First-principles data

r2SCAN meta-GGA gives a (110)-oriented film of ZrAg4 (~14 Å slab cut parallel to {210} of the cubic parent structure, with Au occupying the outermost Ag sites) a density of states within about 0.2 eV of the Fermi level of 0.389 states/eV per atom.
r2SCAN meta-GGA gives a fluorine-on-oxygen substitution (F_{O}) (next to 3 Cr and 1 Fe) in MgFeCr3AlO8 (space group R3m) (1 out of 16) (remark: not the ground state) a lattice constant a of 5.922 Å, a lattice constant c of 14.24 Å, a mean distance from the doped site to its 4 nearest neighbours of 2.101 Å and a change in volume per atom of 0.875 %.
rev-vdW-DF2 predicts that Ir2IBr5 (space group P1) (remark: doubtful) has a hole mass (harmonic mean over directions) of 1.994 m_e.
DFT (PBEsol) predicts that lutetium scandate (space group P6_3/mmc) has a static dielectric constant of 23.
HSE06 hybrid DFT gives a (001) slab of Ta2WGe3Si3 (space group C2) (6.6 Å thin film) a density of states within about 0.2 eV of the Fermi level of 0.486 states/eV per atom.
SCAN gives neutral aluminum on the ruthenium site (Al_{Ru}) (next to 8 Al) in TiRu3Al2 (space group P4/mmm) (relative to the pure elements, supercell of 24 atoms) (remark: doubtful: it includes the strain energy of another functional's geometry) a formation energy of 0.0 eV.
DFT-LDA predicts that CsRbOsO4 (space group I-4) has a theoretical smallest direct gap of 1.328 eV.
r2SCAN meta-GGA gives Ca2Pd2AsP (space group Cm) a density of 5.350 g/cm³, a mean distance to the nearest neighbour of 2.615 Å, a mean distance from As to its 3 nearest neighbours of 2.457 Å and a mean distance from P to its 3 nearest neighbours of 2.344 Å.
DFT (PBEsol) gives Mo2GaC (space group R3m) (remark: without LO-TO splitting) a highest zone-center phonon frequency of 663 cm-1.
r²SCAN+SOC gives Cd substituting for Hg in HgZn2Se3 (space group Cc) (1 in 6) (remark: doubtful: it includes the strain energy of another functional's geometry) a substitution energy of -1.0 eV.
HSE06 hybrid DFT predicts that Ca5Ir3S6O6 (space group P-62m) has a theoretical band gap of 0.0 eV.
r2SCAN meta-GGA predicts that an indium-on-gold substitution (In_{Au}) (next to 6 Al and 4 Au) in Au3Al2 (space group Pnma) (1 out of 24) has a substitution energy of 1.4 eV.
DFT (PBEsol) predicts that a rubidium-on-cesium substitution (Rb_{Cs}) in CsGdS2 (space group R-3m) (1 out of 7) has a lattice constant a of 4.080 Å, a lattice constant c of 23.64 Å, a mean distance from the doped site to its 6 nearest neighbours of 3.399 Å and a change in volume per atom of -0.658 %.
PET-OMAD-S (machine-learned potential) predicts that Sr2CaAg3 (space group P-3m1) has a formation energy of -0.2 eV/atom.
r2SCAN meta-GGA gives a (11-20) slab of Ir3Co4 (space group R3m) (6.6 Å thin film) (remark: doubtful) a work function of 4.6 eV.
rev-vdW-DF2 gives ScGeBiTe4 (space group R3m) a volume of 31 Å³/atom.